Calculated properties

According to harmonic transition-state theory on optB88-vdW//rev-vdW-DF2, the reaction Mo((CH3)3CN)2(N(CH3)2)2* + H* → Mo((CH3)3CN)2(N(CH3)2)* + HN(CH3)2* on Mo(110) precovered with 4.6 H per nm² (1.75 nm² cell) (remark: the same calculation in rev-vdW-DF2 missed its lab check on clean surfaces' barriers; the barrier may be too low, as DFT didn't follow the whole path; DFT didn't follow the whole path; may be too fast, as any rise to the separated fragments isn't counted) has a log10 of the forward rate coefficient in s⁻¹ per surface site at 200 °C, for unit coverages of the reactants of -3.1, a log10 of the forward rate coefficient in s⁻¹ per surface site at 300 °C, for unit coverages of the reactants of -0.1 and a log10 of the forward rate coefficient in s⁻¹ per surface site at 400 °C, for unit coverages of the reactants of 2.0.
At the harmonic transition-state theory on rev-vdW-DF2 level, CH3CHCHC(ads) → CH3CCHC(ads) + H(ads) on the Ru(10-15) surface (remark: this method missed its lab check on barriers) shows a log10 of the forward rate constant in s⁻¹ at 200 °C of 11.3, a log10 of the forward rate constant in s⁻¹ at 300 °C of 11.6, a log10 of the forward rate constant in s⁻¹ at 400 °C of 11.8 and a log10 of the backward rate constant in site⁻¹ s⁻¹ at 300 °C and unit coverages of 7.2.